DFT results

According to MACE-MPA-0 (machine-learned potential), AuCd2GaO4 in I-42m has a wavenumber of the lowest-lying optical phonon at the Brillouin zone centre (negative if imaginary) of -72.25 1/cm.